{"formula": "Mo3P", "sg": "I-42m", "case": "-1.5% uniaxial strain along [001]", "xc": "PBE", "remark": "doubtful: it includes the strain energy of another functional's geometry", "energy relative to the unstrained cell [meV/atom]": 8.329}
{"formula": "HfVS4", "sg": "C2/m", "case": "spin-unpolarized", "xc": "SCAN", "remark": "doubtful: it includes the strain energy of another functional's geometry", "energy relative to the ferromagnetic start [meV per V atom]": 271.3}